smithsonite (ZnCO3) (R-3c), S on O's site by r2SCAN with HSE06 band edges (remark: further charges may be stable) -> unpaired electrons (charge +1) 1, unpaired electrons (charge 0) 0.00